Computed values

Q: What does DFT (PBEsol) give for Ga3In2P2As3 [Cm]?
A: The lattice constant a is 13.44 Å, the lattice constant b is 4.057 Å and the lattice constant c is 9.950 Å.

Q: What does DFT (PBE) give for Ca2Mg3Si [R-3m]?
A: The lattice constant a is 5.934 Å and the lattice constant c is 14.71 Å.

Q: What does DFT (PBEsol) give for substitutional Bi on the Ge site (Bi(Ge)) in GeSi2O6 [C2] (site fraction 1/4)?
A: The lattice constant a is 8.943 Å, the lattice constant b is 4.888 Å, the lattice constant c is 5.559 Å, the mean distance from the doped site to its 4 nearest neighbours is 2.088 Å and the change in volume per atom is 3.493 %.

Task: estimate the DFT (PBE) result for substitutional Si on the N site (Si(N)) (next to 6 Sc) in ordered Sc0.75Al0.25N [Pm-3m] (site fraction 1/16).
Answer: lattice constant a 4.499 Å, mean distance from the doped site to its 6 nearest neighbours 2.405 Å and change in volume per atom 4.700 %

Q: What does DFT (PBE) give for SnCd2GeO6 [R3]?
A: The lattice constant a is 5.388 Å and the lattice constant c is 15.19 Å.

Q: What does r2SCAN meta-GGA give for rock-salt zirconium monocarbide?
A: The lattice constant a is 4.711 Å, the density is 6.557 g/cm³, the mean distance to the nearest neighbour is 2.356 Å and the mean distance from Zr to its 6 nearest neighbours is 2.356 Å.
Experimentally, it has a = 4.689 Å (NaCl type) and a density of 6.56 g/cm³ (fcc).

Task: estimate the DFT (PBEsol) result for a two-dimensional structure of yttrium oxyiodide.
Answer: lattice constant a 3.892 Å and height between the outermost atoms 5.940 Å

Task: estimate the DFT (PBEsol) result for WHfN2 [P-6m2].
Answer: lattice constant a 2.941 Å and lattice constant c 5.669 Å

Task: estimate the DFT (PBE) result for a two-dimensional structure of CrReO6.
Answer: lattice constant a 3.724 Å, lattice constant b 3.695 Å, mean distance to the nearest neighbour 1.767 Å, height between the outermost atoms 6.070 Å and mean distance from Cr to its nearest neighbour 1.559 Å

Q: What does DFT (PBE) give for Bi substituting for Ir in Na2IrO3 [C2/m] (25% Bi)?
A: The lattice constant a is 5.648 Å, the lattice constant b is 9.761 Å, the lattice constant c is 5.703 Å, the mean distance from the doped site to its 6 nearest neighbours is 2.272 Å and the change in volume per atom is 5.101 %.

Task: estimate the DFT (PBE) result for CdZnTe2 [P3m1].
Answer: lattice constant a 4.510 Å, lattice constant c 7.457 Å, density 5.475 g/cm³, mean distance to the nearest neighbour 2.729 Å and shortest distance between two atoms 2.681 Å

Task: estimate the DFT-LDA result for Ga3InPAs3 [Pm].
Answer: lattice constant a 6.944 Å, lattice constant b 3.997 Å, lattice constant c 6.956 Å, density 5.290 g/cm³, mean distance to the nearest neighbour 2.414 Å and mean distance from In to its 4 nearest neighbours 2.539 Å